Within HSE06 ΔSCF on r²SCAN+rVV10 geometries, a C atom (in CH3In; bonded to 3 H and In) of the adsorbed product of the step O-H* + O-InMe2* → (O)2InMe* + CH4 (earlier: InMe3 binds at O-H and loses Me as CH4) on hydroxylated α-Al2O3(0001) surface with 15.3 bridging OH groups per nm² (surface coverage 0.73 nm⁻²) (remark: not checked against measurements; the product may have lower forms) is found to have a core-level C 1s binding-energy shift (relative to C bonded to 3 H and In in gaseous InMe3) of -0.77 eV. The O_C-Mg_C associate in cubic diamond (C) (charge -1, spin 1/2, about Cs symmetry, nucleus: Mg with 1 O at 1.75 Å and 10 C at 1.84 to 2.56 Å, part of the defect, 2.55 Å from the atom with the most spin) was studied in r²SCAN on HSE06 geometries (remark: the isotropic part lacks core polarization), where its isotropic ²⁵Mg hyperfine coupling a equals 1.44 MHz and its axial ²⁵Mg hyperfine coupling b (A∥ = a + 2b) equals -0.33 MHz. Within LAK on r²SCAN geometries, an In atom (with a share of the trapped electrons; neighbours O at 2.10, 2.14, 2.21 and 2.22 Å; nearest metal Zn at 3.10 Å; 1.92 Å from the defect) at an O vacancy (charge 0; the missing O was bonded to 3 In; nearest metals In at 1.9 Å, In at 1.9 Å, In at 2.3 Å, Zn at 3.5 Å and Zn at 3.5 Å) in amorphous indium gallium zinc oxide with an atomic ratio of In:Ga:Zn = 3:1:2 (remark: such values missed their lab check, which had only other elements; a learned potential made the glass) is found to have a quadrupole coupling C_Q of ¹¹⁵In of 126 MHz and a field-gradient asymmetry η of 0.47. solid Os(C17H29)(CO)2H (C17H29 has SMILES CC(C)c1c[c-](C(C)C)c(C(C)C)c1C(C)C) (ordered model of a disordered molecular solid, space group C2/c, 4 formula units in the primitive cell, assumed isostructural with the ruthenium analog) was studied in rev-vdW-DF2, where its mean Os-C bond length equals 2.176 Å, its shortest intermolecular O-H contact equals 2.47 Å, its shortest intermolecular H-H contact equals 2.24 Å and its shortest intermolecular C-H contact equals 2.90 Å. Within r²SCAN+rVV10, a neutral Sn atom on Si's site in Br/Si(001)-(2×1) (cell cross-section 2.36 nm² parallel to the surface) is found to have a mean length of the Sn atom's bonds to the host (in the sixth atomic layer) of 2.53 Å and a mean length of the Sn atom's bonds to the host (in the ninth atomic layer) of 2.53 Å. A surface Si atom (bonded to 3 N, and to As of the adsorbate; 0.3 Å below the adsorbate-free surface's top heavy atom) beside intact adsorbed AsH3 on bare β-Si3N4(0001) (coverage 0.67 per nm²) was studied in r²SCAN on r²SCAN+rVV10 geometries (remark: the surface is metastable, as it has a lower form; at best metastable, as a reacted form is lower), where its Bader charge of Si (ground state) equals 2.89 e and its Bader charge of Si (with the core hole, counting its charge) equals 2.48 e. An N atom (in F2N; bonded to 2 F, and to As of the surface) of reacted NF3 (split into F2N (on As) and F (on Ga and In)) on bare In0.5Ga0.5As(110) surface (surface coverage 0.69 nm⁻²) was studied in HSE06 ΔSCF on r²SCAN+rVV10 geometries (remark: not checked against measurements; the alloy is an ordered stand-in; other products may be lower; less sure, as electrons probably drifted into a level that the hole pulls down), where its core-level N 1s binding-energy shift (relative to N bonded to 3 F in gaseous NF3) equals -7.59 eV. the reaction CH3OH* → CH2OH* + H* on Mo(110) precovered with 7.1 CO per nm² (1.12 nm² cell) was studied in RPBE//rev-vdW-DF2 (remark: not checked against measurements), where its reaction energy (each species adsorbed separately) equals 0.36 eV. bulk Ge (Fd-3m) containing O_Ge defects at a site fraction of 1.56% (6.8×10²⁰ cm⁻³) (periodic array of neutral dopants, at the undoped r2SCAN lattice, site symmetry mm2, no spin-orbit coupling, conduction band edge taken at L) was studied in TASK on r²SCAN geometries (remark: not checked against measurements; another form is close in energy, and other methods may prefer it; its carriers are neither clearly free nor bound), where its shift on doping of the fourth-lowest level into which the conduction band edge splits equals 0.184 eV and its spectral weight of the fourth-lowest level into which the conduction band edge splits equals 34 %. Within r²SCAN ΔSCF on r²SCAN+rVV10 geometries, a surface Ta atom (bonded to 5 N, and to C of the adsorbate; 0.5 Å below the adsorbate-free surface's top heavy atom) beside reacted CH3F (split into CH3 (on Ta) and F (on Ta)) on clean c-TaN(100) with a distorted structure (surface coverage 0.65 nm⁻²) (remark: its lab check passed, but had no case like this; the thin slab distorts; the surface is metastable, as it has a lower form; the slab is probably too thin, so it may be 0.4 eV off; other products may be lower) is found to have a core-level Ta 4f7/2 binding-energy shift (relative to the substrate's own line) of -0.22 eV, an initial-state part of the Ta 4f7/2 shift (relative to the substrate's own line) of -0.38 eV and a final-state (screening) part of the Ta 4f7/2 shift (relative to the substrate's own line) of 0.16 eV. Within harmonic transition-state theory on rev-vdW-DF2, the reaction cyclo[C(CH3)(SiCl3)CHCHCHCH]* → cyclo[C(CH3)(SiCl2)CHCHCHCH]* + Cl* on Si-terminated ZrSi2(021) (axes c < a < b) (remark: this method missed its lab check on barriers) is found to have a log10 of the forward rate constant in s⁻¹ (200 °C) of 1.6, a log10 of the forward rate constant in s⁻¹ (300 °C) of 3.6, a log10 of the forward rate constant in s⁻¹ (400 °C) of 5.0, a log10 of the backward rate constant in s⁻¹ (300 °C, per site at unit coverages) of -6.8 and a log10 of the reaction probability per collision from the gas (300 °C) of -5.6. SiHCl3* on Si-terminated CoSi2(111) precovered by CO* at 3.6 nm⁻² (1.12 nm² of surface per periodic cell) was studied in rev-vdW-DF2, where its Cl-Si bond length within the adsorbate equals 2.05 Å and its Si-H bond length within the adsorbate equals 1.48 Å. Within HSE06-D3(BJ)//r²SCAN+rVV10, the reaction Hf(NH3)* + NH3(g) → Hf(NH3)2* at a top Hf atom (originally bonded to 6 F; already out on the surface, 6.3 Å from its lattice site) on fluorinated m-HfO2(-111) with 18.3 F/nm² (surface: rebuilt, cell area: 1.31 nm²) (remark: not checked against measurements; the surface has many rebuilt forms, and lower ones may exist; the surface is metastable, as it has a lower form) is found to have a reaction energy of the ligand's uptake of -1.53 eV. Within HSE06 on r²SCAN geometries, an In atom (bonded to 6 O; 3.28 Å from the defect) at an O vacancy holding two H (charge +2; as one H on metal and a hydroxyl; the missing O was bonded to 4 In; nearest metals In at 1.9 Å, In at 2.4 Å, In at 2.5 Å, In at 2.9 Å and Zn at 3.5 Å) in amorphous In-Zn-O with In:Zn = 2:1 (remark: such values missed their lab check, which had only other elements; a learned potential made the glass) is found to have a quadrupole coupling C_Q of ¹¹⁵In of -355 MHz. Within GGA-PBEsol, the band of the bend of OH bonded to Si (mixed with the Si-O stretch of OH bonded to Si; the lower in wavenumber of 2 such; one mode per cell) at the reacting site before the step O-HfCl3* + tBuOH → O-HfCl2(OtBu)* + HCl (earlier: HfCl4 binds at O-H and loses Cl as HCl) on α-cristobalite SiO2(101) with 4.9 single silanols per nm² (1.6 nm² cell) (remark: such values missed their lab check in r2SCAN+rVV10) is found to have a harmonic wavenumber of 870 cm-1. Within r²SCAN, Ga on Al's site near the interface of amorphous Al2O3 on amorphous InGaZn4O7 (1.0 Å into the amorphous Al2O3 from interface 2, at a site bonded to 5 O) (remark: one site in one model; shallow levels aren't counted) is found to have a stable charge across the gap of amorphous InGaZn4O7 of 0.00 e.